DFT results

When the As(Si) defect (next to 2 Ge and 2 Sn) in Sn₃Ge₃Si₂ (Pmm2, orthorhombic) (site fraction 1/8) is calculated with GGA-PBEsol, the theoretical energy gap between occupied and unoccupied states is 0.000 eV.
When Sb substituting for Te in InBiTe (Pnma) (12.5% Sb) is calculated with GGA-PBEsol, the theoretical energy gap between occupied and unoccupied states is 0.000 eV.